First-principles data

According to HSE06, a vacancy of O next to a vacancy of Ti in rutile TiO2 (space group P42/mnm) (charge -1, spin 1/2, about C1 symmetry, nucleus: O with 3 Ti at 1.93 to 2.00 Å, 2.65 Å from the atom with the most spin) (remark: this charge is never the stable one) has a smallest-magnitude principal value of the ¹⁷O hyperfine tensor of -1.18 MHz, a ¹⁷O principal hyperfine coupling constant (middle by magnitude) of -1.52 MHz, a principal component of A(¹⁷O) with the largest absolute value of -11.8 MHz and a core spin-polarisation contribution to A_iso(¹⁷O) of 2.72 MHz.
At the HSE06 level, Si_Sn in tetragonal rutile tin dioxide (charge +1, spin 1/2, about C2v symmetry, nucleus: O with 1 Si at 2.13 Å and 2 Sn at 2.24 Å, with the most spin) shows a smallest-magnitude principal value of the ¹⁷O hyperfine tensor of 76.3 MHz, a ¹⁷O principal hyperfine coupling constant (middle by magnitude) of 76.7 MHz, a principal component of A(¹⁷O) with the largest absolute value of -313 MHz and a core spin-polarisation contribution to A_iso(¹⁷O) of 113 MHz.
At the HSE06 level, Sc_Si in α-quartz silica (space group P3221, trigonal) (charge +1, spin 1, about C1 symmetry, nucleus: O with 1 Si at 1.60 Å and 1 Sc at 1.90 Å, 2.75 Å from the atom with the most spin) (remark: a lower, rearranged state exists) shows a smallest-magnitude principal value of the ¹⁷O hyperfine tensor of -6.96 MHz, a ¹⁷O principal hyperfine coupling constant (middle by magnitude) of -7.83 MHz, a principal component of A(¹⁷O) with the largest absolute value of -15.7 MHz and a core spin-polarisation contribution to A_iso(¹⁷O) of 2.31 MHz.
At the HSE06 level, La_Hf in ordered Hf0.5Zr0.5O2 (space group Pc, monoclinic) (polar orthorhombic phase, Hf and Zr in alternate (001) planes, charge +1, spin 1, about C1 symmetry, nucleus: O with 1 Hf at 2.01 Å, 1 Zr at 2.15 Å, 1 O at 2.31 Å and 1 La at 2.49 Å, 2.31 Å from the atom with the most spin) (remark: a lower, rearranged state exists; the defect's images may have set the spin's place) shows a smallest-magnitude principal value of the ¹⁷O hyperfine tensor of 5.50 MHz, a ¹⁷O principal hyperfine coupling constant (middle by magnitude) of 6.06 MHz, a principal component of A(¹⁷O) with the largest absolute value of -77.5 MHz and a core spin-polarisation contribution to A_iso(¹⁷O) of 23.9 MHz.